(2×1) Si(100) with Cl on every dimer atom, one each, etch step (*Si)2SiCl2 + HCl(g) → (*Si)SiCl3 + *SiH (HCl breaking the Si-Si back bond; once the site has reacted with 1 HCl), 1.18 nm² surface cell; transition-state theory on RPBE//r²SCAN+rVV10 (remark: r2SCAN+rVV10 missed its lab check on barriers; includes the strain of a crowded layer); log10 of the rate in s⁻¹ at which a free site reacts over the barrier with the gas at 1 Torr, 25 °C -35.8; log10 of the rate in s⁻¹ at which a free site reacts over the barrier with the gas at 1 Torr, 250 °C -19.4; log10 of the rate in s⁻¹ at which a free site reacts over the barrier with the gas at 1 Torr, 600 °C -10.5
alpha-cristobalite SiO$_2$ (101) surface, single silanol coverage 4.9 /nm², reaction O-AlCl2* + H → O-AlCl* + HCl (ligand's removal by a hydrogen atom; following O-H* + AlCl3 → O-AlCl2* + HCl; the grafted Al is bonded to one O and one OH of the surface), 1.63 nm² surface cell; transition-state theory on HSE06-D3(BJ)//r²SCAN+rVV10 (remark: not checked against measurements); decadic logarithm of the rate per available site in 1/s, from the gas phase over the barrier, at 1 Torr and 100 °C -8.8; decadic logarithm of the rate per available site in 1/s, from the gas phase over the barrier, at 1 Torr and 200 °C -5.8; decadic logarithm of the rate per available site in 1/s, from the gas phase over the barrier, at 1 Torr and 300 °C -3.9; decadic logarithm of the rate per available site in 1/s, from the gas phase over the barrier, at 1 Torr and 400 °C -2.5
Si(001)-(2×1):H, reaction GaCl3(g) + H* → GaCl2* + HCl(g) (exchange with a surface group; the two bonds swap partners) at a surface Ge atom next to Ge, 2.36 nm² surface cell; transition-state theory on r²SCAN+rVV10 (remark: not checked against measurements); decadic logarithm of the rate per available site in 1/s, from the gas phase over the barrier, at 1 Torr and 400 °C -0.8; decadic logarithm of the rate per available site in 1/s, from the gas phase over the barrier, at 1 Torr and 600 °C 0.0; decadic logarithm of the rate per available site in 1/s, from the gas phase over the barrier, at 1 Torr and 800 °C 0.5; decadic logarithm of the rate per available site in 1/s, from the gas phase over the barrier, at 1 Torr and 1000 °C 0.9; base-10 logarithm of the rate constant (s⁻¹) at 400 °C, with the adsorbed state as the initial state 5.4; base-10 logarithm of the rate constant (s⁻¹) at 600 °C, with the adsorbed state as the initial state 7.2